Calculations on orthorhombic Cd3BeS4 (space group Pmn2_1) (temperature: 300) with r2SCAN+rVV10 yield a maximum directional lattice thermal conductivity at room temperature from the Boltzmann transport equation with r2SCAN of 5.67 W/m-K, a lattice contribution to the thermal conductivity at room temperature (directional average, single isotope per element, r2SCAN + BTE) of 5.43 W/m-K, a four-phonon contribution to the total scattering rate of heat-carrying phonons at room temperature (BTE, r2SCAN) of 14.5 %, a phonon mean free path at which the normalized cumulative κL reaches 0.5 (BTE with r2SCAN, T = 300 K) of 135.8 nm, a lattice contribution to the thermal conductivity along a at room temperature (Boltzmann transport, r2SCAN functional) of 5.67 W/m-K and a lattice thermal conductivity along the b axis at room temperature (BTE, r2SCAN) of 4.70 W/m-K.
With DFT-r2SCAN, we obtain for hexagonal Sm2NiP2 (space group P6_3/mmc) a phonon-limited resistivity at room temperature along the most conductive direction (r2SCAN) of 31.14 uOhm cm.